DFT results

TiHfAsP (P$\bar{6}$m2) was studied in OFR2, where its density of states N(E) averaged over approximately E$_F$ ± 0.2 eV equals 0.320 states/eV per atom.
FeCo4Pd (P3m1) was studied in GGA-PBEsol, where its lowest zone-centre optic mode frequency (negative when imaginary) equals -44.97 1/cm.